First-principles data

| compound | symmetry | theory | result |
|---|---|---|---|
| Ba8Ni2Au | C2/m, no. 12 | r²SCAN | plasma energy 1.85 eV; Fermi-surface rms average of v_F 2.97 ×10⁵ m/s; resistivity–mean free path product (ρλ) 45.5 ×10⁻¹⁶ Ω m²; minimum plasma energy ħω_p 1.61 eV; largest principal value of ω_p 2.19 eV; resistivity–mean free path product along the best axis 33.8 ×10⁻¹⁶ Ω m² |
| CaSc2GaO | P4/mmm, no. 123 | r²SCAN | ρ × λ (worst axis) 35.7 ×10⁻¹⁶ Ω m² |
| Sc5Co | C2/m, no. 12 | r²SCAN | total magnetic moment per atom 0.15 μB/atom |
| Ti4Mn3Au | P4/mmm, no. 123 | r²SCAN | ε_2^inter(3 eV) 20; ε_2^inter(5 eV) 9.2 |
| Hf2ZrNiPd3As4 | Pm | r²SCAN | hafnium 5d occupation number per atom 3.1; occupied Hf 5d band centre relative to E_F -3.28 eV; zirconium 4d occupation number per atom 3.0; occupied Zr 4d band centre relative to E_F -3.02 eV; nickel 3d occupation number per atom 8.9; occupied Ni 3d band centre relative to E_F -2.08 eV |
| Ti3Co2Al | P4/mmm, no. 123 | r²SCAN | ε_2^inter(0.5 eV) 50; ε_2^inter(0.75 eV) 39; ε_2^inter(1 eV) 29; ε_2^inter(1.25 eV) 25; ε_2^inter(1.5 eV) 21; ε_2^inter(2 eV) 22 |
| TmNi2Si2 | I4/mmm, no. 139 | r²SCAN | ε_2^inter(0.5 eV) 51; ε_2^inter(0.75 eV) 44; ε_2^inter(1 eV) 26; ε_2^inter(1.25 eV) 16; ε_2^inter(1.5 eV) 13; ε_2^inter(2 eV) 9.6 |
| InSbS3 | Pnma, no. 62 | r2SCAN+rVV10 | indium 5s occupation number per atom 0.9; centroid of the occupied In 5s PDOS (E_VBM = 0) -5.86 eV; indium 5p occupation number per atom 1.6; antimony 5s occupation number per atom 1.9; centroid of the occupied Sb 5s PDOS (E_VBM = 0) -7.92 eV; antimony 5p occupation number per atom 2.4 |